Computed values

Crystal & Space group & System & Functional & Remark & E_f [eV] \\
\hline
Zn3Y2Ge & #69 & neutral neon interstitial defect, 36-atom cell, chemical potentials of the pure elements & r2SCAN & - & 2.7 \\
RuMoVTa & #99 & neutral missing vanadium atom, 32-atom cell, chemical potentials of the pure elements & r2SCAN+SOC & doubtful: it includes the strain energy of another functional's geometry & 3.5 \\
Bi2TlCl7 & #2 & neutral missing thallium atom, 40-atom cell, chemical potentials of the pure elements & HSE06 & doubtful: it includes the strain energy of another functional's geometry & 3.2 \\
Ni3PtCo2Fe2 & #25 & neutral missing cobalt atom (next to 2 Co, 4 Fe, 4 Ni and 2 Pt), 32-atom cell, chemical potentials of the pure elements & r2SCAN+rVV10 & - & 1.8 \\
Ga6PAs2Sb3 & #8 & neutral phosphorus on the antimony site (site 1 of 3), 36-atom cell, chemical potentials of the pure elements & r2SCAN+rVV10 & doubtful: it includes the strain energy of another functional's geometry & -0.4 \\
MgCa4Se5 & #166 & neutral magnesium on the calcium site (site 2 of 2), 30-atom cell, chemical potentials of the pure elements & HSE06 & doubtful: it includes the strain energy of another functional's geometry & 1.8 \\
Y2HfZrN4 & P2/m & neutral Hf vacancy, 64-atom cell, from the pure elements & r2SCAN & doubtful & 3.6 \\
InZnCaBa & #216 & neutral hydrogen interstitial defect, 32-atom cell, chemical potentials of the pure elements & HSE06 & doubtful: it includes the strain energy of another functional's geometry & -0.2 \\